{"compound": "B1 ZnO", "method": "PBEsol", "remark": "doubtful: it includes the strain energy of another functional's geometry", "energy relative to the P42/mnm structure [meV/atom]": 81.08}
{"compound": "Ta", "space_group": "Im-3m", "method": "PET-OMAD-S (machine-learned potential)", "energy relative to the P42/mnm structure [meV/atom]": -29.49}